Calculated properties

[a learned potential, which relaxed it where DFT didn't] NaLiP2O6 in P1: MLIP equilibrium volume V0 = 13.51 Å^3/atom, formation energy after relaxation with a machine-learned potential only = -2.522 eV/atom, ΔE_hull from MLFF-only structural relaxation = 38 meV/atom
[a learned potential, which relaxed it where DFT didn't] Lu3Pt4Al7 in Immm: MLIP equilibrium volume V0 = 17.60 Å^3/atom, formation energy after relaxation with a machine-learned potential only = -0.996 eV/atom, ΔE_hull from MLFF-only structural relaxation = 54 meV/atom
[the learned potential PET-MAD, at its own relaxed structure and not DFT's] monoclinic NaLuPdO4 in P21/m: MLIP equilibrium volume V0 = 13.82 Å^3/atom, formation energy after relaxation with a machine-learned potential only = -1.941 eV/atom, ΔE_hull from MLFF-only structural relaxation = 87 meV/atom
[the learned potential PET-MAD, at its own relaxed structure and not DFT's] hexagonal Li3Sc6Ag5Si4 in P-62m: MLIP equilibrium volume V0 = 17.96 Å^3/atom, formation energy after relaxation with a machine-learned potential only = -0.478 eV/atom, ΔE_hull from MLFF-only structural relaxation = 51 meV/atom